DFT results

O vacancy with Mg in place of Hf beside it near the interface of monoclinic HfO2(001) on amorphous SiO2, defect depth 0.2 Å from interface 1, host m-HfO<sub>2</sub>
functional: HSE06
remark: one site in one model; a metastable level; the defect moves or rebonds away from this site; a nearby site is lower; a lower state of another sort isn't counted; involves a charge at which the stack's own anions bond to each other; this method missed its lab check
ε(+2/+1) − E<sub>VBM</sub> (monoclinic HfO<sub>2</sub>): 3.15 eV